Simulation summary

r2SCAN gives a Zn atom (neighbours O at 1.86, 1.96 and 2.13 Å; nearest metal Zn at 2.51 Å; 2.03 Å from the defect) with the most spin in its sphere at an O vacancy (charge +1; the missing O was bonded to 1 Ga and 3 Zn; nearest metals Zn at 2.0 Å, Zn at 2.1 Å, Zn at 2.3 Å, Zn at 3.0 Å and Ga at 3.0 Å) in a-GaZnO (Ga:Zn = 1:2) (remark: not checked against measurements; a learned potential made the glass; the isotropic part lacks core polarization; this form is never the stable one in HSE06) an isotropic ⁶⁷Zn hyperfine coupling of 276 MHz, a principal ⁶⁷Zn hyperfine value (smallest in size) of 263 MHz, a principal ⁶⁷Zn hyperfine value (middle in size) of 266 MHz and a principal ⁶⁷Zn hyperfine value (largest in size) of 297 MHz. LAK on r2SCAN geometries predicts that a Zn atom (neighbours O at 1.99, 2.04, 2.04, 2.10 and 2.25 Å; nearest metal Zn at 2.83 Å; 3.84 Å from the defect) at an O vacancy (charge +1; the missing O was bonded to 1 In, 1 Ga and 2 Zn; nearest metals Zn at 1.6 Å, Ga at 1.9 Å, Zn at 2.3 Å, In at 3.0 Å and Ga at 3.2 Å) in a-InGaZnO4 (remark: not checked against measurements; a learned potential made the glass; the structure isn't a minimum in HSE06; the isotropic part lacks core polarization; this form is never the stable one in HSE06) has an isotropic ⁶⁷Zn hyperfine coupling of 12.1 MHz, a principal ⁶⁷Zn hyperfine value (smallest in size) of 11.5 MHz, a principal ⁶⁷Zn hyperfine value (middle in size) of 11.8 MHz and a principal ⁶⁷Zn hyperfine value (largest in size) of 12.9 MHz. HSE06 on r2SCAN geometries predicts that a Zn atom (neighbours O at 1.87, 1.95, 1.96 and 2.01 Å; nearest metal Zn at 2.88 Å; 2.41 Å from the defect) at an O vacancy (charge +1; the missing O was bonded to 4 Zn; nearest metals Zn at 1.8 Å, Zn at 1.9 Å, Zn at 2.4 Å, Zn at 3.0 Å and Zn at 3.1 Å) in a-GaZnO (Ga:Zn = 1:5) (remark: not checked against measurements; a learned potential made the glass; the isotropic part lacks core polarization; this form is never the stable one in HSE06) has an isotropic ⁶⁷Zn hyperfine coupling of -6.0 MHz, a principal ⁶⁷Zn hyperfine value (smallest in size) of -5.1 MHz, a principal ⁶⁷Zn hyperfine value (middle in size) of -5.9 MHz and a principal ⁶⁷Zn hyperfine value (largest in size) of -6.9 MHz. r2SCAN predicts that a Zn atom (neighbours O at 1.91, 1.93 and 1.98 Å; H at 1.80 Å; nearest metal Zn at 2.67 Å; 1.8 Å from the defect) at interstitial H (charge 0; as H on metal; nearest metals Zn at 1.8 Å, Zn at 1.8 Å, Ga at 2.5 Å, Zn at 2.9 Å and Zn at 3.0 Å) in amorphous phase of In-Ga-Zn-O with 1:1:2 cation stoichiometry (remark: a learned potential made the glass; the structure isn't a minimum in HSE06; the isotropic part lacks core polarization; this form is never the stable one in HSE06) has an isotropic ⁶⁷Zn hyperfine coupling of -41.9 MHz, a principal ⁶⁷Zn hyperfine value (smallest in size) of -26.8 MHz, a principal ⁶⁷Zn hyperfine value (middle in size) of -42.9 MHz and a principal ⁶⁷Zn hyperfine value (largest in size) of -55.9 MHz.